Simulation summary

[PBE+D3(BJ)] rhombohedral tungsten disulfide, 2D slab, thickness of 3 layers (remark: doubtful): electron affinity = 3.85 eV
[r2SCAN meta-GGA] ordered Sn0.25Si0.75(100) (space group Pmma, No. 51), hydrogen-terminated film, 7.9 Å thick: electron affinity = 3.65 eV
[DFT (PBEsol)] Ga2Al2SbAs3 (space group R3m, No. 160): density = 4.614 g/cm³, mean distance to the nearest neighbour = 2.492 Å, lattice constant a = 8.192 Å, lattice constant c = 20.06 Å, mean distance from Sb to its 4 nearest neighbours = 2.596 Å, mean distance from As to its 4 nearest neighbours = 2.480 Å
[DFT (PBEsol)] CoCuAl3(11-20) (space group P3m1, No. 156), thickness t = 6.1 Å: work function = 4.73 eV
[SevenNet-0 (machine-learned potential)] YScTaNbO8 (space group C2): formation energy = -3.14 eV/atom
[rev-vdW-DF2] ordered GeSe0.75S0.25 (space group Pm, No. 6): electron effective mass = 0.24 m_e
[vdW-DF-cx] alpha-cristobalite silica(001), thickness t = 7.1 Å (remark: doubtful: it includes the strain energy of another functional's geometry): surface energy = 2.06 J/m2 [experimental value: SiO2 (amorphous): mean surface energy 0.27 J/m² (surface enthalpy)]
[WC] gallium(II) sulfide, 2D slab: electron affinity = 3.81 eV